Calculated properties

compound; space group; method; remark; result
AuSnSb; P213; WC; -; electronic DOS in a window of about ±0.4 eV centered on the Fermi energy 0.405 states/eV per atom
PtAl4Ga; P4/mmm; BEEF-vdW; without LO-TO splitting; highest optical phonon frequency at Γ 313 cm^-1